DFT results

rev-vdW-DF2 predicts that MnPt2O6 [P-31m] has a polycrystalline shear modulus in the Voigt-Reuss-Hill approximation of 48.62 GPa, an isotropic Young's modulus in the Voigt–Reuss–Hill (VRH) scheme of 119.9 GPa, a stiffness matrix element C11 of 337.4 GPa, a stiffness matrix element C12 of 85.14 GPa, a stiffness matrix element C13 of 25.25 GPa and a stiffness matrix element C33 of 41.41 GPa.
r2SCAN predicts that CuPd6AuSn4 [P-3m1] has a cell volume per atom of 16.9 Å^3/atom.